Computed values

3C-silicon carbide (F$\bar{4}$3m), Zn-on-Si substitution, charge state 0, 2 unpaired spins, defect concentration 1e20 cm⁻³; HSE06 (partly with r²SCAN force constants) + T-matrix and Boltzmann transport (remark: the same calculation in r2SCAN missed its lab check; leaves out scattering by the defect's spin or reorientation; may not be converged in the phonon mesh; rough, as its spin state depends on the k-points); lattice thermal conductivity at 200 K 262 W/(m K); lattice thermal conductivity at 400 K 159 W/(m K); lattice thermal conductivity at 600 K 117 W/(m K)
zincblende Ge$_{0.5}$Si$_{0.5}$, Nb-on-Si substitution, ordered structure, charge state -1, 2 unpaired electrons, free-carrier scattering neglected, defect concentration 1 × 10²⁰ cm⁻³; r²SCAN + T-matrix and Boltzmann transport (remark: this method missed its lab check on dopants that give free carriers; leaves out scattering by the defect's spin or reorientation; the real, disordered material conducts heat much less well); lattice thermal conductivity at 200 K 58.4 W/(m K); lattice thermal conductivity at 400 K 34.4 W/(m K); lattice thermal conductivity at 600 K 25.9 W/(m K)
indium gallium zinc oxide (R3m), Fe-on-Zn substitution, ordered cell, q = +1, 5 unpaired spins, no phonon-electron scattering, n$_{def}$ = 1e20 cm⁻³, isotropic average; PBEsol (partly with r²SCAN force constants) + T-matrix and Boltzmann transport (remark: the same calculation in r2SCAN missed its lab check on dopants that give free carriers; the defect's scattering is probably a little low; leaves out scattering by the defect's spin or reorientation; the real, disordered material conducts heat much less well); lattice thermal conductivity at 200 K 38.3 W/(m K); lattice thermal conductivity at 400 K 15.7 W/(m K); lattice thermal conductivity at 600 K 9.81 W/(m K)
c-silicon, Mo in an interstitial position, with 1 × 10²⁰ cm⁻³ of charge-neutral defects; r²SCAN + T-matrix and Boltzmann transport (remark: this method missed its lab check); lattice thermal conductivity at 200 K 97.1 W/(m K); lattice thermal conductivity at 400 K 54.9 W/(m K); lattice thermal conductivity at 600 K 39.8 W/(m K)
ZB indium(III) arsenide, H in an interstitial position, defect charge +1, concentration 1e20 cm⁻³, carrier-phonon scattering not included; PBEsol (partly with r²SCAN force constants) + T-matrix and Boltzmann transport (remark: the same calculation in r2SCAN missed its lab check on dopants that give free carriers; the defect's scattering is probably a little low; the host's gap nearly or wholly closes in this functional; rough, as an atom is too loosely held to be harmonic); lattice thermal conductivity at 200 K 14.2 W/(m K); lattice thermal conductivity at 400 K 8.02 W/(m K); lattice thermal conductivity at 600 K 5.49 W/(m K)
cubic gallium(III) phosphide, O in an interstitial position, defect charge -2, concentration 1e20 cm⁻³, carrier-phonon scattering not included; PBEsol (partly with r²SCAN force constants) + T-matrix and Boltzmann transport (remark: the same calculation in r2SCAN missed its lab check on dopants that give free carriers; the defect's scattering is probably a little low); lattice thermal conductivity at 200 K 53.2 W/(m K); lattice thermal conductivity at 400 K 29.4 W/(m K); lattice thermal conductivity at 600 K 20.9 W/(m K)
wurtzite gallium(III) nitride, Cu-on-Ga substitution, charge state -1, 1 unpaired electron, free-carrier scattering neglected, defect concentration 1×10²⁰ cm⁻³, directionally averaged; HSE06 (partly with r²SCAN force constants) + T-matrix and Boltzmann transport (remark: the same calculation in r2SCAN missed its lab check on dopants that give free carriers; the defect's scattering is probably a little low; leaves out scattering by the defect's spin or reorientation); lattice thermal conductivity at 200 K 97.8 W/(m K); lattice thermal conductivity at 400 K 65.7 W/(m K); lattice thermal conductivity at 600 K 50.6 W/(m K)
zincblende boron phosphide, As-on-B substitution, q = +1, 1 unpaired spin, defect density 1e20 cm⁻³, without phonon-carrier scattering; HSE06 (partly with r²SCAN force constants) + T-matrix and Boltzmann transport (remark: the same calculation in r2SCAN missed its lab check on dopants that give free carriers; leaves out scattering by the defect's spin or reorientation; from a small supercell, whose images affect the defect strongly); lattice thermal conductivity at 200 K 242 W/(m K); lattice thermal conductivity at 400 K 126 W/(m K); lattice thermal conductivity at 600 K 91.9 W/(m K)
diamond-cubic germanium (Fd$\bar{3}$m), substitutional Pb impurity, with 1 × 10²⁰ cm⁻³ of charge-neutral defects; PBEsol (partly with r²SCAN force constants) + T-matrix and Boltzmann transport (remark: the same calculation in r2SCAN missed its lab check; the host's gap nearly or wholly closes in this functional); lattice thermal conductivity at 200 K 43.2 W/(m K); lattice thermal conductivity at 400 K 24.0 W/(m K); lattice thermal conductivity at 600 K 16.4 W/(m K)
corundum-type gallium(III) oxide, V_O, q = +2, defect density 1×10²⁰ cm⁻³, without phonon-carrier scattering, orientational average; PBEsol (partly with r²SCAN force constants) + T-matrix and Boltzmann transport (remark: the same calculation in r2SCAN missed its lab check on dopants that give free carriers; the defect's scattering is probably a little low; the change in the bonds probably reaches beyond the atoms calculated; a lower structure may have been missed; this charge state may not be the stable one); lattice thermal conductivity at 200 K 20.3 W/(m K); lattice thermal conductivity at 400 K 9.76 W/(m K); lattice thermal conductivity at 600 K 6.61 W/(m K)
rocksalt magnesia, Li in an interstitial position, defect charge +1, concentration 1e20 cm⁻³, carrier-phonon scattering not included; HSE06 (partly with r²SCAN force constants) + T-matrix and Boltzmann transport (remark: the same calculation in r2SCAN missed its lab check on dopants that give free carriers; the defect's scattering is probably a little low); lattice thermal conductivity at 200 K 64.8 W/(m K); lattice thermal conductivity at 400 K 32.8 W/(m K); lattice thermal conductivity at 600 K 21.6 W/(m K)
rutile germania (P4$_{2}$/mnm), Hf-on-Ge substitution, charge state 0, defect concentration 1×10²⁰ cm⁻³, orientational average; PBEsol (partly with r²SCAN force constants) + T-matrix and Boltzmann transport (remark: the same calculation in r2SCAN missed its lab check); lattice thermal conductivity at 200 K 48.3 W/(m K); lattice thermal conductivity at 400 K 24.7 W/(m K); lattice thermal conductivity at 600 K 16.7 W/(m K)
zincblende gallium(III) arsenide, Ti-on-Ga substitution, defect charge +1, concentration 1e20 cm⁻³, carrier-phonon scattering not included; HSE06 (partly with r²SCAN force constants) + T-matrix and Boltzmann transport (remark: the same calculation in r2SCAN missed its lab check on dopants that give free carriers; the defect's scattering is probably a little low; from a small supercell, whose images affect the defect strongly); lattice thermal conductivity at 200 K 40.7 W/(m K); lattice thermal conductivity at 400 K 23.0 W/(m K); lattice thermal conductivity at 600 K 16.0 W/(m K)
wurtzite aluminum nitride, P-on-Al substitution, q = +2, defect density 1×10²⁰ cm⁻³, without phonon-carrier scattering, orientational average; PBEsol (partly with r²SCAN force constants) + T-matrix and Boltzmann transport (remark: the same calculation in r2SCAN missed its lab check on dopants that give free carriers; the defect's scattering is probably a little low); lattice thermal conductivity at 200 K 416 W/(m K); lattice thermal conductivity at 400 K 164 W/(m K); lattice thermal conductivity at 600 K 104 W/(m K)
wurtzite zinc(II) oxide (P6$_{3}$mc), directionally averaged; HSE06 (partly with r²SCAN force constants) + Boltzmann transport (3- and 4-phonon and isotope scattering) (remark: not checked against measurements); lattice thermal conductivity at 200 K 94.1 W/(m K); lattice thermal conductivity at 300 K 54.1 W/(m K); lattice thermal conductivity at 400 K 37.0 W/(m K); lattice thermal conductivity at 600 K 21.9 W/(m K) [measured: thermal conductivity 0.54 W/(cm K), or 54 W/(m K) (wurtzite, approximate value)]
wurtzite beryllia, H-on-O substitution, q = +1, defect density 1×10²⁰ cm⁻³, without phonon-carrier scattering, orientational average; r²SCAN + T-matrix and Boltzmann transport (remark: this method missed its lab check on dopants that give free carriers; the defect's scattering is probably a little low); lattice thermal conductivity at 200 K 292 W/(m K); lattice thermal conductivity at 400 K 147 W/(m K); lattice thermal conductivity at 600 K 101 W/(m K)